Calculated properties

ωB97X-D3(BJ) predicts that the reactant complex of the gas-phase protolysis W(OH)F5 + H2O → W(OH)2F4 + HF (singlet) has a r(H–F) for the bond made in the reaction of 2.29 Å and a Mayer bond index of the H-F bond that the reaction creates of 0.00.